Crystal; Space group; Functional; Remark; Result
cubic Al1 In1 Ni2; Fm3̄m; r²SCAN; -; "shear modulus μ 48 GPa; Young's modulus (Y) 130 GPa"
orthorhombic F8 Mn1 Ni1; Pmmn; r2SCAN+rVV10; -; "theoretical density 4.09 g cm⁻³; energy above the convex hull of competing phases 8 meV atom⁻¹; cohesion energy 3.65 eV per atom"
rhombohedral Al2 C1; R3̄m; r²SCAN; -; "shear modulus μ 78 GPa; Young's modulus (Y) 195 GPa"
rhombohedral B3 Na1 O9 Sr1 Tl2; R3; r²SCAN; -; theoretical Eg (direct) 1.33 eV
SrS; F-43m; r2SCANh; -; magnetic moment per atom 0.00 μB/atom
tetragonal Bi2 Ga2 Sn1(116) slab; I4/mmm; r²SCAN; on (116), next to Ga; "activation barrier Ea for H₂O(ads) dissociation calculated with the r2SCAN functional 0.82 eV; dissociative adsorption barrier of gas-phase H₂O (r2SCAN) 0.67 eV; DFT-r2SCAN energy of side-by-side H₂O dissociation products 0.02 eV; TS energy for H₂O bond scission calculated with the r2SCAN meta-GGA 0.67 eV"
rhombohedral C1 La2 N4 Th3; R3̄m; r²SCAN; -; heat of formation -1.45 eV per atom
rhombohedral In1 S8 Ta4; R3m; r²SCAN; -; heat of formation -1.13 eV per atom